Calculated properties

clean (-111)-oriented monoclinic ZrO2 surface, surface Zr atom (bonded to 6 O, and to O of the adsorbate; 0.8 Å below the adsorbate-free surface's top heavy atom) beside adsorbed atomic O, coverage 0.75 per nm²
functional: PBEsol ΔSCF on r2SCAN+rVV10 geometries
remark: its lab check passed, but had no case like this; less sure for a transition metal in a compound
Zr 3d5/2 binding energy shift relative to the substrate peak: -0.10 eV